DFT results

Within HSE06, MoV4Ti (No. 65) is found to have a density of states within about 0.4 eV of the Fermi energy of 0.853 states/eV per atom and a ΔE_mix vs. Cmmm V5Mo and Cmmm Ti5Mo of 21.54 meV atom⁻¹.
A substitutional Hf impurity at the Ti site (next to 4 Ga and 8 Ti) in GaTi2 (No. 63) (1 in 24) was studied in r2SCAN, where its density of states within about 0.4 eV of the Fermi energy equals 0.945 states/eV per atom.
Nb2Ta2Ti3N7 (No. 8) was studied in HSE06, where its density of states within about 0.4 eV of the Fermi energy equals 0.366 states/eV per atom.
Sc5Ge3 (No. 193) was studied in WC, where its density of states within about 0.4 eV of the Fermi energy equals 0.682 states/eV per atom.
A substitutional P impurity at the C site in VTi2CN2 (No. 107) (1 in 5) was studied in MGGAC, where its density of states within about 0.4 eV of the Fermi energy equals 0.496 states/eV per atom.
Within r2SCAN+SOC, a substitutional Bi impurity at the Se site in CuGePSe (No. 160) (1 in 13) is found to have a density of states within about 0.4 eV of the Fermi energy of 0.202 states/eV per atom.
Within r2SCAN, a substitutional Ag impurity at the Ir site in Al8Ir2Ti (No. 71) (1 in 6) is found to have a density of states within about 0.4 eV of the Fermi energy of 0.241 states/eV per atom.
PdCoV2 (No. 123) was studied in HSE06, where its density of states within about 0.4 eV of the Fermi energy equals 0.676 states/eV per atom.